DFT results

When Sc migration along the hcp Ru (11-22)[1-100] symmetric tilt GB is calculated with RPBE (remark: the same calculation in r2SCAN missed its lab check), the energy of the substitutional Sc above the most stable state of Sc there is 0.00 eV and the energy of the pair of substitutional Sc and a vacancy on Ru sites above the most stable state of Sc there is 1.39 eV.